First-principles data

Formula  Space group  System  Functional  Remark  Result
tetragonal Ca₂ScAg₃  P4/mmm  -  r2SCAN+D3(BJ)-ATM  -  electronic density of states near the Fermi level (within about 0.4 eV) 0.683 states/eV per atom
rhombohedral Co₂NiAl₅  R3̄m  Cu(Co) defect, 12.5% Cu  r2SCAN  -  electronic density of states near the Fermi level (within about 0.4 eV) 0.634 states/eV per atom; near-EF spin polarization -48.50 %; total spin moment ms of the cell 14.15 Bohr magnetons; maximum atom-resolved spin moment 1.757 Bohr magnetons
AgInSe2  R-3m  Sc substituting for In, 1 in 7  r2SCAN  -  lattice parameter a 3.959 angstrom; c-axis lattice parameter 19.88 angstrom; average nearest-neighbor distance at the 6-coordinate dopant site 2.761 angstrom; relative variation of the volume per atom -0.321 %
MnCoPt6  P4/mmm  neutral Pt vacancy (next to 4 Mn and 8 Pt), 32-atom cell  r2SCAN  not the ground state  average outward breathing displacement of the defect's nearest neighbours -0.045 angstrom; greatest distance moved by any host atom 0.090 angstrom
monoclinic Cs₄PtO₄(010)  C2/m  13.2 Å film  PBEsol  -  surface energy 0.4 J/m^2
orthorhombic Ta₁₀Ge₅Si  F222  Va(Ta)⁰ defect (11-fold site), 32-atom cell  PBEsol  -  electronic density of states near the Fermi level (within about 0.4 eV) 0.362 states/eV per atom
orthorhombic Pd₃Au₄(010)  Immm  7.9 Å film  r2SCAN+SOC  doubtful: it includes the strain energy of another functional's geometry  surface energy 1.5 J/m^2
monoclinic CaMnF₅  C2/c  Bi(Ca) defect, 1 in 4  PBEsol+U  not the ground state  total spin moment ms of the cell 17 Bohr magnetons; maximum atom-resolved spin moment 4.144 Bohr magnetons